Calculated properties

compound; symmetry; system; method; remark; result
open-framework silicon (Si24); No. 63; (010) in-plane biaxial strain of -0.5%; GFN1-xTB (tight binding); -; "energy relative to the unstrained cell 0.506 meV/atom; mean in-plane stress, positive in tension -0.691 GPa"
zinc-blende SiGe; No. 216; uniaxial strain ε = +3.6% along [001]; PET-OMAD-S (machine-learned potential); -; "energy relative to the unstrained cell 7.984 meV/atom; uniaxial stress, positive in tension 3.458 GPa"
MgZn4Se5; No. 119; under biaxial strain of -4.5% in the (001) plane, other dimensions fixed; r²SCAN; -; "energy relative to the unstrained cell 43.96 meV/atom; mean in-plane stress, positive in tension -7.372 GPa"
CaBi; P63/mmc; +0.8% biaxial strain in the (0001) plane; PBEsol; doubtful; energy relative to the unstrained cell 1.110 meV/atom
GaGeP; P3m1; +4.5% shear strain between [0001] and [11-20]; Hartree-Fock+SOC; -; "energy relative to the unstrained cell 8.601 meV/atom; shear stress 2.762 GPa"
SnGeO4; Cmmm; +3% biaxial strain in the (001) plane; AM05; -; "energy relative to the unstrained cell 16.27 meV/atom; mean in-plane stress, positive in tension 7.300 GPa"
TiVMo2O6; No. 146; (0001) in-plane biaxial strain of +3.6%; PET-OMat-S (machine-learned potential); -; "energy relative to the unstrained cell 22.68 meV/atom; mean in-plane stress, positive in tension 8.425 GPa"
Ag8Al; No. 139; (110) in-plane biaxial strain of +3%; GFN1-xTB (tight binding); -; "energy relative to the unstrained cell 3.739 meV/atom; mean in-plane stress, positive in tension 1.167 GPa"
Y2O2Te; I4/mmm; -0.8% biaxial strain in the (110) plane; PBEsol; -; "energy relative to the unstrained cell 1.461 meV/atom; mean in-plane stress, positive in tension -1.466 GPa"
InAl3P2As2; No. 115; uniaxial strain ε = -1% along [110]; PET-OMAD-S (machine-learned potential); -; "energy relative to the unstrained cell 0.434 meV/atom; uniaxial stress, positive in tension -0.612 GPa"
φ-AgIn2; I4/mcm; -1% biaxial strain in the (001) plane; PET-MAD-S 1.6 (machine-learned potential); -; "energy relative to the unstrained cell 1.026 meV/atom; mean in-plane stress, positive in tension -0.723 GPa"
kesterite-type Cu2ZnGeTe4; -; uniaxial strain ε = +2% along [100]; r²SCAN; -; "energy relative to the unstrained cell 1.640 meV/atom; uniaxial stress, positive in tension 0.979 GPa"